r²SCAN+rVV10 gives P incorporated on the Te sublattice (site 4 of 4) in tantalum niobium molybdenum telluride (Ta₂NbMoTe₈) (space group Imm2) (6.25% P) (remark: doubtful: the cells may differ in a second way, such as a distortion that only some of them made, so their differences needn't come from the stated change) a DOS within ~0.4 eV of EF of 0.551 states/eV per atom.